Calculated properties

crystal  case  theory  remark  result
lattice diffusion of Ir in fcc Rh  -  RPBE  the same calculation in r2SCAN missed its lab check  migration barrier of the pair of substitutional Ir and a vacancy on Rh sites 2.12 eV
Ge(111), with one H on each top Ge atom  etch step (*Ge)SiCl3 + HF(g) → *GeH + SiCl3F(g) (HF breaking the last Si-Ge back bond), 1.25 nm² cell  HSE06-D3(BJ)//r2SCAN+rVV10 with a ωB97M-V cluster correction  not checked against measurements  adsorption energy before reaction (negative if bound) -0.18 eV; reaction energy (from the separated reactants to the separated products) -0.72 eV; reaction energy (from the separated reactants to the adsorbed products, before desorption) -1.02 eV; desorption energy of the gaseous product 0.31 eV
the aqueous cleavage of the Ta-O bond of TaO(OH)2-OTaO(OH)2 (a cluster model of Ta2O5) by water  6 further explicit waters, in pure water, hydrolysis  r2SCAN-D4/SMD//B3LYP-D4  this method missed its lab check; the change with temperature is unreliable; the metal has fewer neighbors than in many solids, so may react far more easily than its film; the metal may hold too few waters; ωB97M-V's barriers on metals are below measured ones; forms with a further bridge, which can be much lower, were left out  log10 of the Eyring rate per bond in s⁻¹ (80 °C, in pure water) 2.9; log10 of the Eyring rate per bond in s⁻¹ (160 °C, in pure water) 4.7
bare, unpassivated (10-10) GaN  C atom (in CH3; bonded to 3 H, and to Ga of the surface) of reacted AlMe2(OiPr) (split into C4H10AlO (on Ga and N) and CH3 (on Ga)), θ = 1.01 nm⁻²  r2SCAN on r2SCAN+rVV10 geometries  other products may be lower  Bader charge of C (ground state) -0.42 e; Bader charge of C (with the core hole, counting its charge) -1.21 e; adsorbate's gain of Bader electrons with the core hole (which overstates the charge transfer) 0.37